r²SCAN ΔSCF on r²SCAN+rVV10 geometries gives a surface O atom (bonded to Si, and to Hf of the adsorbate; 0.4 Å below the adsorbate-free surface's top heavy atom) beside the adsorbed product of the step O-Hf(NEtMe)3* + O3 → O-Hf(NEtMe)2(NMeCHMe-OOOH)* (earlier: Hf(NEtMe)4 binds at O-H and loses NEtMe as HNEtMe) on OH-terminated α-cristobalite SiO₂(101) bearing 4.9 single Si–OH groups per square nanometer (adsorbed at a surface density of 0.61 × 10¹⁴ per cm²) (remark: its lab check passed, but had no case like this; the product may have lower forms) a BE(O 1s) relative to E_vac of the surface prior to adsorption (single-line experimental calibration) of 536.36 eV, a XPS chemical shift of O 1s from the substrate component of -1.61 eV, an initial-state term of ΔE_B(O 1s) relative to the substrate line of -0.90 eV and a core-hole screening contribution to the O 1s BE shift relative to the substrate signal of -0.71 eV.